Simulation summary

| Formula | Functional | Closest atomic contact across the interface [angstrom] | Interface dipole potential step ΔV [eV] |
|---|---|---|---|
| molybdenum(110) (Im-3m) on SiGe(110) (F-43m) | r²SCAN+rVV10 | 2.42 | -0.164 |